Calculated properties

Formula  Space group  Case  Functional  Remark  Result
Ru(0001)-p(2×2)-O (θ = 1/4, hcp sites)  -  O atom (bonded to C, and to Ru of the surface) of intact adsorbed acetic acid, coverage 0.99 per nm²  RPBE ΔSCF on r2SCAN+rVV10 geometries  -  binding energy of the O 1s photoemission line (zero at the Fermi level, calibrated using one measured line) 532.03 eV
aqueous Si(OH)F$_{2}$-OSiH$_{3}$ + NH$_{2}$O⁻ reaction (Si–O cleavage, SiO$_{2}$ cluster model)  -  3 further explicit waters, etchant at 1 mol/L, associative path  ωB97M-V/SMD//B3LYP-D4  this method missed its lab check  Gibbs free energy barrier at 25 °C (largest rise from the reactants or any preceding minimum) 74.1 kJ mol⁻¹; log10 of the reaction rate per bond in 1/s from the Eyring equation at 25 °C with 1 M etchant -0.2
Rh  Fm-3m  Ag migration by the vacancy mechanism, on Rh's site, paired with a vacancy of Rh  optB86b-vdW on r2SCAN geometries  the same calculation in r2SCAN missed its lab check on differences between solutes  diffusion activation energy at the equilibrium vacancy concentration 3.70 eV; activation energy of diffusion at a fixed vacancy concentration 1.66 eV
near-interface oxygen vacancy in a-HfO$_{2}$/a-SiO$_{2}$  -  1.5 Å into the amorphous SiO2 from interface 1, total charge 0, reaction: the O vacancy + H2 → 2 H on its cations  HISS + transition-state theory with a kT/h prefactor  one path at one site in one model; the H2 is bound to the site; not checked against measurements  log10 k_−1 (k_−1 in s⁻¹, reverse step, ZPE-corrected) at 125 °C 2.0; log10 k_−1 (k_−1 in s⁻¹, reverse step, ZPE-corrected) at 400 °C 6.7
Mo$_{65}$C$_{35}$ in the amorphous state  -  melt-quenched  DFT (PBEsol)  some light atoms bonded to each other; a learned potential made the glass  mass density ρ 9.07 g/cc
H-terminated Si(110) (apart from the reaction site)  -  band of the Ge-Si stretch of SiH2 bonded to Cl and Ge (mixed with the motion of the slab's own bonds; one mode per cell) at the reacting site after the step SiH2Cl2(g) → SiH2Cl* + Cl* (at two bonded surface atoms (bare Ge and bare Ge)), 1.3 nm² cell  r2SCAN+rVV10  the product may have lower forms; less sure, as it couples to atoms that were held  harmonic normal-mode frequency 338 1/cm; harmonic frequency with H replaced by D 326 1/cm
aqueous conversion of [TiOF2(OH)2]²⁻ (distorted square pyramidal, singlet) to [TiF2(OH)4]²⁻ (octahedral, singlet)  -  balanced by liquid water  r2SCAN-D4/SMD//B3LYP-D4 with no outer waters  not checked against measurements  change in standard Gibbs free energy at 25 °C 13.3 kJ mol⁻¹
polar orthorhombic (space group No. 29) Hf$_{0.5}$Zr$_{0.5}$O$_{2}$ co-substituted with La (3.12% of cation sites) and Al (3.12% of cation sites) plus compensating O-site vacancies (1.56% of O sites)  -  stress-free, one quasi-random Hf15Zr15LaAlO63 cell, single domain, axis 1 the long one and 3 along the polarization as counted from fluorite  r2SCAN meta-GGA  not checked against measurements  elastic modulus C11 350 GPa; elastic modulus C22 357 GPa; elastic modulus C33 355 GPa; elastic modulus C23 113 GPa; elastic modulus C13 99 GPa; elastic modulus C12 130 GPa
BF$_{3}$ precursor or reactant on an unpassivated monoclinic HfO$_{2}$($\bar{1}$11) surface  -  coverage 0.76 per nm², intact  r2SCAN+rVV10  -  net Bader charge of the adsorbate -0.02 e; adsorption-induced vacuum level shift 0.53 eV
gas-phase fragmentation of precursor ion ZnH(SH)⁺ to product ion ZnH⁺ and neutral SH  -  -  ωB97M-V//ωB97X-D3(BJ)  not checked against measurements  dissociation energy D_0 1.92 eV
interstitially incorporated Co in H-containing amorphous SiOCN (11% H)  -  charge +1, mean over cells  r2SCAN+rVV10 on r2SCAN geometries  not checked against measurements; the glass is a bond-switching model  ΔE‡ for 10 Å migration from the lowest-energy site 1.18 eV
gallium dangling bond back-bonded to three nitrogen atoms near the interface of SiO$_{2}$ on polar GaN faces  -  0.7 Å into the GaN from interface 1, the Ga face, (0001), of GaN against SiO2, total charge 0, reaction: Ga-H → bare Ga + H on a nearby anion  r2SCAN meta-GGA  one path at one site in one model; not checked against measurements  activation energy of the forward reaction 1.69 eV